First-principles data

crystal	space group	method	result
TlMnPuBr6	P-31c, No. 163	HSE06	calculated smallest valence-to-conduction band separation at the same k-point 3.31 eV
CsP4H7	P1, No. 1	HSE06	calculated smallest valence-to-conduction band separation at the same k-point 2.99 eV; calculated band gap with SOC 2.79 eV
thallium cyanamide	P-1, No. 2	HSE06	calculated smallest valence-to-conduction band separation at the same k-point 2.45 eV; calculated band gap with SOC 2.02 eV; calculated spin-orbit-corrected direct band-gap energy 2.28 eV
LiSr3OsO6	R-3c, No. 167	HSE06	calculated smallest valence-to-conduction band separation at the same k-point 2.76 eV
Cs2NiBr5	I4mm, No. 107	HSE06	calculated smallest valence-to-conduction band separation at the same k-point 0.98 eV
Li6TlIrO6	R-3m	HSE06	calculated smallest valence-to-conduction band separation at the same k-point 1.62 eV
CeY2NpO8	Pmmm, No. 47	HSE06	calculated smallest valence-to-conduction band separation at the same k-point 2.20 eV
CsCoTiSe3	P21/m	r2SCAN+rVV10	calculated smallest valence-to-conduction band separation at the same k-point 0.50 eV